DFT results

r2SCAN with semicore states run on amorphous In-Ga-O with In:Ga = 1:1, In atom (bonded to 6 O at 2.07 to 2.41 Å), defect-free, melt-quenched sample 1 (remark: such values missed their lab check, which had only other elements; a learned potential made the glass; the sign means little, as η is near 1) finished: quadrupole coupling C_Q of ¹¹⁵In = 195 MHz
RPBE//r2SCAN+rVV10 run on clean Si(001)-(2×1) apart from the reaction site, reaction SiH2* → SiH* + H* (decomposition of an adsorbed fragment; the group's H moves to a surface Si atom that is two bonds from its site) bridging the two atoms of one dimer (Ge and Ge), 2.36 nm² simulation cell (remark: r2SCAN+rVV10 missed its lab check on barriers; the path was followed in a higher electronic state) finished: activation barrier = 0.91 eV, reverse barrier = 0.83 eV
HSE06 (relaxed in HSE06) run on nitrogen substituting for oxygen in amorphous indium zinc oxide with In:Zn = 1:3, oxygen position formerly bound to zinc at 1.98, 2.03 and 2.04 Å and indium at 2.06 Å, Fermi level at the bottom of the conduction band, relative to half a molecule each of N2 and O2 (remark: a learned potential made the glass; not checked against measurements, and a related check on crystals missed; one site in one model) finished: formation energy (charge +1) = 5.28 eV, formation energy (charge 0) = 4.78 eV, formation energy (charge -1) = 4.18 eV
ωB97M-V//ωB97X-D3(BJ) run on the gas-phase dissociative ionization e⁻ + TaH2F3 → TaHF3⁺ + H + 2 e⁻ (remark: not checked against measurements) finished: thermochemical threshold energy at 0 K = 10.46 eV
optB88-vdW//r2SCAN+rVV10 run on bare C54 TiSi2(001) surface, reaction Hf(NMe2)4 → C8H23HfN4* + H* (by C-H scission; Hf(NMe2)4 = tetrakis(dimethylamido)hafnium) at a full inhibitor layer of pyridine (bound by pyridine → C5H4N* + H*; 3.8 per nm²), less one molecule per cell,, 1.57 nm² periodic slab model (remark: not checked against measurements; the slab has a lower form) finished: reaction energy (from the separated reactants to the adsorbed products) = -0.36 eV
PBE0-D3(BJ) on r2SCAN+rVV10 geometries run on SiOₓ glass (x = 1.5, simulated as Si44O66), reaction Si-O + HF → Si-F + H-O of one molecule with one Si-O bond, arithmetic mean across 3 typical bonds (remark: the same calculation in r2SCAN+rVV10 missed its lab check on reaction energies; the glass is a bond-switching model) finished: reaction energy (from the free gas and the empty glass, negative if favourable) = 0.41 eV
ωB97X-D3(BJ) run on gaseous GeCl2(SMe2)⁺, doublet, cation of: dichloro(dimethyl sulfide)germanium finished: shortest Ge-Cl distance (center to ligand) = 2.106 Å, longest Ge-Cl distance (center to ligand) = 2.116 Å, Ge-S distance = 2.346 Å, Cl-Ge-Cl angle = 112 degrees, smallest Cl-Ge-S angle = 101 degrees, largest Cl-Ge-S angle = 104 degrees
transition-state theory on r2SCAN+rVV10 run on bare Mo(110), reaction MoO2Cl2 → MoO2Cl* + Cl* at a full inhibitor layer of acetic acid (bound by AcOH → C2H3O* + O* + ½ H2; 3.9 per nm²), less one molecule per cell,, 1.54 nm² cell, gas at 10 Pa (remark: not checked against measurements; with estimated vibrations) finished: log10 of the prefactor of the reaction from the adsorbed state in s⁻¹ (400 °C) = 13.2, log10 of the rate constant of the reaction from the adsorbed state in s⁻¹ (400 °C) = 11.7
ωB97M-V/SMD//B3LYP-D4 run on intermediate in the aqueous cleavage of the Ge-H bond of Ge(GeH3)2(SiH3)-H (a cluster model of SiGe) by OH⁻, 3 further explicit waters, etchant at 1 mol/L, direct path with no adduct; at this point: with the bond broken and a new group on the center finished: intrinsic atomic orbital charge on the central Ge = 0.40 e, intrinsic atomic orbital charge on the leaving H = -0.60 e, Ge-O Wiberg bond order (new bond) = 0.75
ωB97X-D3(BJ) run on gaseous MoCl4(OMe)⁻, triplet, anion of: tetrachloro(methoxo)molybdenum finished: zero-point energy = 1.289 eV
DD-PBE0 on HSE06 geometries run on monoclinic Ga2O3, Vac_Ga, charge +1, spin 1, on the Ga site with 4 O at a mean 1.84 Å, about C1 symmetry, nucleus: Ga with 6 O at 1.90 to 2.12 Å, 1.97 Å from the atom with the most spin (remark: a lower, rearranged state exists; the state is in doubt; the isotropic part lacks core polarization) finished: isotropic ⁶⁹Ga hyperfine coupling a = -41.3 MHz, axial ⁶⁹Ga hyperfine coupling b (A∥ = a + 2b) = -0.47 MHz
ωB97M-V without VV10//ωB97X-D3(BJ) run on gaseous Ga(EtCp), name: (ethylcyclopentadienyl)gallium (remark: not checked against measurements) finished: mean static electronic polarizability = 16.8 Å³
HSE06 (partly with r2SCAN force constants) + T-matrix and Boltzmann transport run on zinc-blende BN, F_N, charge state 0, 1×10²⁰ defects per cm³ (remark: the same calculation in r2SCAN missed its lab check; from a small supercell, whose images affect the defect strongly; rough, as a distortion around the defect is nearly unstable) finished: lattice thermal conductivity at 300 K (free paths limited by boundaries to 20 nm) = 56.8 W/(m K), lattice thermal conductivity at 300 K (free paths limited by boundaries to 100 nm) = 136 W/(m K), lattice thermal conductivity at 300 K (free paths limited by boundaries to 1000 nm) = 228 W/(m K)
ωB97X-D3(BJ) run on gas-phase TS for protolytic formation of Pt(CH2CHCH2)(HCOO) from Pt(CH2CHCH2)2 and HCOOH with release of CH3CHCH2, on the singlet surface finished: Pt-C distance (breaking bond) = 2.14 Å, Pt-C Mayer bond order (breaking bond) = 0.87, H-O distance (breaking bond) = 1.18 Å, H-O Mayer bond order (breaking bond) = 0.50, Pt-O distance (forming bond) = 2.14 Å, Pt-O Mayer bond order (forming bond) = 0.35
LAK on r2SCAN geometries run on amorphous In-Zn oxide (In:Zn = 1:1), O atom (bonded to 2 In and 2 Zn; 3.50 Å from the defect) at an O vacancy (charge 0; the missing O was bonded to 2 In and 1 Zn; nearest metals In at 1.7 Å, Zn at 2.0 Å, In at 2.2 Å, In at 3.1 Å and Zn at 3.8 Å) (remark: such values missed their lab check; a learned potential made the glass; the sign means little, as η is near 1) finished: quadrupole coupling C_Q of ¹⁷O = 1.54 MHz
hybrid DFT (HSE06) run on self-trapped-hole peroxide center with net charge +2 in amorphous Ga-Zn mixed oxide ([Ga]:[Zn] = 1:1), on atoms within a few Å of an O site at the VBM, initial O–Zn bond lengths 1.89, 1.90 and 1.91 Å, EF at the CBM, relative to the pristine film (remark: a learned potential made the glass; not checked against measurements, and a related check on crystals missed; one site in one model) finished: formation energy (charge +2) = 4.84 eV
HSE06 ΔSCF on r2SCAN geometries run on amorphous In-Ga-Zn-O (In:Ga:Zn = 1:1:2), O atom (neighbours Zn at 1.96 Å (which has 4 O), Zn at 1.98 Å (4 O), Zn at 2.01 Å (4 O), In at 2.20 Å (6 O); 2.57 Å from the defect) at an O vacancy (charge 0; the missing O was bonded to 1 Ga and 3 Zn; nearest metals Ga at 1.4 Å, Zn at 1.7 Å, Zn at 2.0 Å, Zn at 2.2 Å and In at 2.9 Å) (remark: not checked against measurements; a learned potential made the glass) finished: core-level O 1s binding-energy shift (relative to its element's mean in the defect-free film) = -0.19 eV
r2SCAN + T-matrix and Boltzmann transport run on alpha-Al2O3 (R-3c), Sn on Al's site, charge +1, no free-carrier scattering, 1e20 defects/cm³, 300 K, relaxation-time approximation (remark: this method missed its lab check on dopants that give free carriers; the defect's scattering is probably a little low) finished: phonon frequency (below which 50% of the heat is carried) = 4.2 THz, phonon mean free path (below which 50% of the heat is carried) = 40 nm
PBEsol on HSE06 geometries run on SiO2-on-Si3N4 structure (model no. 2), Si dangling bond (backed by three N) (charge +1; 6.4 Å into the amorphous Si3N4 from the interface; nearest its centre are Si at 0.0 Å, N at 1.6 Å and N at 1.7 Å) in a stack (remark: atoms' shifts narrowly missed their lab check; one small model of the interface) finished: initial-state N 1s binding-energy shift caused by the defect (one atom 3.5 Å from the defect's centre) = 0.53 eV, initial-state Si 2p binding-energy shift caused by the defect (one atom 3.6 Å from the defect's centre) = 0.94 eV, initial-state Si 2p binding-energy shift caused by the defect (one atom 3.7 Å from the defect's centre) = 0.52 eV, initial-state N 1s binding-energy shift caused by the defect (one atom 3.7 Å from the defect's centre) = 0.58 eV
RPBE-D3//r2SCAN+rVV10 run on SiH2Cl2 adsorbed on the clean In0.5Ga0.5As(110) surface, undissociated, 0.69 molecules/nm² (remark: the same calculation in r2SCAN+rVV10 missed its lab check; the alloy is an ordered stand-in; at best metastable, as a reacted form is lower in r2SCAN+rVV10) finished: adsorption energy (negative if bound) = -0.45 eV
DFT (LDA) run on planar-constrained hexagonal h-GaN with 33.3% of the cations replaced by La, εxx = εyy = 0% referred to the wurtzite phase's (0001) plane, one SQS realization, Ga32La16N48 (remark: not checked against measurements) finished: energy relative to the wurtzite film = 310.7 meV per formula unit
r2SCAN+rVV10 run on bare Ti(0001) surface with adsorbed ethanethiol, undissociated, 0.84 molecules/nm² (remark: the slab's magnetism is unchecked; the slab's magnetism is probably much exaggerated; at best metastable, as a reacted form is lower in r2SCAN+rVV10) finished: shortest bond from adsorbate S to surface Ti = 2.45 Å, largest change in S-C bond length on adsorption = 0.039 Å, largest change in S-H bond length on adsorption = 0.030 Å
DLPNO-CCSD(T)/CBS//B3LYP-D4 plus ωB97M-V/SMD solvation run on aqueous-phase reaction between HF and Sn(OH)3(NHSn(OH)3) producing Sn(OH)3(NH2) and SnF(OH)3, undissociated species, c = 1 mol/L, pure H2O as implicit solvent only (remark: checked against only a few measurements; the continuum hydrates HF too weakly) finished: Gibbs energy of reaction at 25 °C = -36.0 kJ/mol
HISS + transition-state theory with r2SCAN prefactors run on oxygen vacancy in amorphous In–Ga–Zn–O (In:Ga:Zn = 5:1:6) (remark: a learned potential made the glass; not checked against measurements) finished: standard deviation over samples of the activation energy of the defect's diffusivity (charge +2, 100 to 400 °C) = 0.20 eV